Calculated properties

Formula  Symmetry  System  Method  Remark  Result
TaRuRhGa  I-4m2  Ge_Ga, substitution level 1/8  BEEF-vdW  -  DOS near E_F (about ±0.4 eV) 0.345 states/eV per atom
CsBeBr3(010) slab  Cmc21  7.1 Å thick layer  DFT (PBEsol)  -  theoretical smallest direct gap 4.803 eV
antifluorite Li2S  Fm-3m  neutral H interstitial, 48-atom cell  HSE06@PBE  -  theoretical energy separation between the highest filled and lowest empty states 1.904 eV; net spin magnetic moment per cell 1 Bohr magnetons; largest atomic spin magnetic moment 0.189 Bohr magnetons
As2Se3  C2/m  Pd_As (6-fold site), substitution level 1/12  DFT (PBEsol)  doubtful: it includes the strain energy of another functional's geometry  substitution energy E_sub 0.08 eV